DFT (r2SCAN) predicts that rhombohedral CuSiPS (R3m) has a D_calc of 3.636 g cm⁻³, a mean NN distance of 2.159 Å, an a-axis length of 3.671 Å, a cell parameter along the c axis of 18.16 Å and a P-site bond length averaged over the 4 nearest neighbours of 2.291 Å.